{"formula": "Ba2Mg4GaSi3", "sg": "#115", "xc": "DFT-r2SCAN", "unscreened Drude plasma frequency ħω_p [eV]": 3.42, "smallest principal Drude plasma energy ħω_p [eV]": 1.08, "lowest volume plasmon energy E_p [eV]": 11.73, "percentage of solar radiation absorbed by an opaque slab [%]": 52, "visible light transmission (VLT) through a 10 nm film [%]": 31, "hyperbolic bandwidth [eV]": 0.00}